DFT results

PtTeSe on phosphorene
functional: HSE06 with r2SCAN's spin-orbit shift
calculated band gap of the bottom layer: 1.554 eV
calculated band gap of the top layer: 1.131 eV

vertical GaS/PbFI heterostructure of monolayers
functional: HSE06 with r2SCAN's spin-orbit shift
calculated band gap of the bottom layer: 2.774 eV
calculated band gap of the top layer: 3.297 eV

HfS3 on MoS2
functional: HSE06 with r2SCAN's spin-orbit shift
calculated band gap of the bottom layer: 2.074 eV
calculated band gap of the top layer: 1.937 eV

vertical PdSe₂/PtSe₂ heterostructure of monolayers
functional: HSE06 with r2SCAN's spin-orbit shift
calculated band gap of the bottom layer: 1.741 eV
calculated band gap of the top layer: 2.252 eV

vertical InSe/BiOBr heterostructure of monolayers
functional: HSE06 with r2SCAN's spin-orbit shift
calculated band gap of the bottom layer: 3.083 eV
calculated band gap of the top layer: 2.388 eV

vertical GaSe/HfNCl heterostructure of monolayers
functional: HSE06 with r2SCAN's spin-orbit shift
calculated band gap of the bottom layer: 3.373 eV
calculated band gap of the top layer: 2.983 eV

vertical MoTe₂/phosphorene heterostructure of monolayers
functional: HSE06 with r2SCAN's spin-orbit shift
calculated band gap of the bottom layer: 1.554 eV
calculated band gap of the top layer: 1.367 eV

vertical WSeTe/In2Se3-oct heterostructure of monolayers
functional: HSE06 with r2SCAN's spin-orbit shift
remark: unreliable, as it has next to no gap
calculated band gap of the bottom layer: 1.504 eV
calculated band gap of the top layer: 1.493 eV

vertical GeSe/SnSe₂ heterostructure of monolayers
functional: HSE06 with r2SCAN's spin-orbit shift
remark: unreliable, as it has next to no gap
calculated band gap of the bottom layer: 1.452 eV
calculated band gap of the top layer: 1.819 eV

vertical GeS/PdS₂ heterostructure of monolayers
functional: HSE06 with r2SCAN's spin-orbit shift
calculated band gap of the bottom layer: 2.214 eV
calculated band gap of the top layer: 2.380 eV

vertical MoS₂/MoTeSe heterostructure of monolayers
functional: HSE06 with r2SCAN's spin-orbit shift
calculated band gap of the bottom layer: 1.592 eV
calculated band gap of the top layer: 2.074 eV

PtSSe on MoS2
functional: HSE06 with r2SCAN's spin-orbit shift
calculated band gap of the bottom layer: 2.074 eV
calculated band gap of the top layer: 2.111 eV